Simulation summary

Compound & Symmetry & System & lab value & Method & Remark & Result \\
\hline
Sr$_{3}$ZnN & Pm$\bar{3}$m & - & - & SevenNet-0 (machine-learned potential) & - & longitudinal wave velocity of the polycrystalline aggregate 4.122 km s⁻¹; shear sound speed (polycrystalline) 2.311 km s⁻¹; elastic-constant Debye temperature T$_{D}$ 246.7 K \\
cubic perovskite CsCaBr3 & Pm-3m & +0.5% uniaxial strain along [001] & CsCaBr3 (Pm-3m): density 3.72 g/cm³ (Eu2+-doped) & r²SCAN & - & mass density 3.664 g cm⁻³; avg. NN distance r$_{NN}$ 3.094 Å; smallest first-neighbour distance of calcium 2.854 Å; maximum distance from Ca to its first-shell neighbors 2.870 Å; average strain perpendicular to the loading direction -0.075 % \\
FrLuSe$_{2}$ & R$\bar{3}$m & (10$\bar{1}$0)-plane biaxial strain: +1.6% & - & r²SCAN & - & calculated E$_{g}$^dir 2.180 eV \\
Ga$_{4}$PAs$_{2}$Bi & Amm2 & - & - & rev-vdW-DF2 & - & formation energy -0.17 eV per atom \\
CoNiCuAl$_{3}$ & P3m1 & (11$\bar{2}$0)-plane biaxial strain: +1.6% & - & GGA-PBEsol & - & mean atomic volume 12.2 A^3/atom \\
HfTaNbC$_{3}$ & Imm2 & under uniaxial strain of -1.5% in the [100] direction & - & r²SCAN & - & maximum distance from Ta to its first-shell neighbors 2.267 Å; average strain perpendicular to the loading direction 0.331 % \\
BSe & Fmm2 & - & - & HSE06+D3 & - & calculated E$_{g}$^dir 4.098 eV \\
chalcopyrite BeSnAs$_{2}$ & - & - & - & HSE & - & calculated E$_{g}$^dir 1.570 eV \\
Mg$_{3}$Cd$_{4}$S$_{5}$Se$_{2}$ & R3m & - & - & PET-OMAD-S (machine-learned potential) & - & mean atomic volume 24.8 A^3/atom \\
InTaF$_{6}$ & R$\bar{3}$m & - & - & r²SCAN & doubtful: two programs disagree under PBEsol & effective mass of electrons 2.01 m₀ \\
Zn$_{5}$S$_{2}$SeTe$_{2}$ & Cm & (001)-plane biaxial strain: -2% & - & HSE & - & calculated E$_{g}$^dir 1.932 eV; elastic strain energy 5.889 meV/atom; half-trace of the in-plane stress tensor (compression negative) -2.003 GPa \\
Sc$_{2}$TeSeH$_{2}$ & P$\bar{6}$m2 & - & - & PET-OMat-S (machine-learned potential) & - & mean atomic volume 15.4 A^3/atom \\